crystal	symmetry	method	bulk modulus [GPa]
BiO2	C2/c	r2SCAN meta-GGA	79
Ca1 H1 Mn1 P1	P4/nmm	r2SCAN meta-GGA	55
F3 O3 V2	P1	r2SCAN+U	34
In1 Rh5 Sc4	P4/mmm	r2SCAN meta-GGA	155